DFT results

r2SCAN run on ordered InAs0.8Sb0.2 in R3m, at 1.5 GPa finished: softest optical mode frequency at q = 0 (negative if unstable) = 27.71 cm⁻¹
PET-OMat-S (machine-learned potential) run on Mn3HgS2Te2 in P3m1 (remark: not the ground state) finished: Hill shear modulus = 11.89 GPa, Young's modulus (Voigt–Reuss–Hill average) = 32.48 GPa, stiffness matrix element C11 = 55.06 GPa, stiffness matrix element C12 = 30.30 GPa, stiffness matrix element C13 = 31.98 GPa, stiffness matrix element C33 = 65.61 GPa
MACE-MPA-0 (machine-learned potential) run on ordered Hg0.25Zn0.75S0.25Te0.75 in R3m finished: formation enthalpy = -0.42 eV per atom
rev-vdW-DF2 run on AsOBr in P4/nmm finished: harmonic average of the effective mass of holes over crystal directions = 0.650 m_e
HSE12 run on ZrHf2Se4Te2 in P3m1, at 3 GPa finished: calculated energy gap = 0.00 eV
r2SCAN run on InPt2CdBa in F222 finished: V/N = 24.0 A^3/atom
MEAM (force field) run on Co4Fe in I4/m finished: softest optical mode frequency at q = 0 (negative if unstable) = 173.0 cm⁻¹
PBEsol run on Sr3CaO4 in Pm-3m finished: maximum phonon frequency at Γ (simulation cell) = 336.4 cm⁻¹, formation energy referenced to the Fm-3m phases of SrO and CaO = 34.47 meV/atom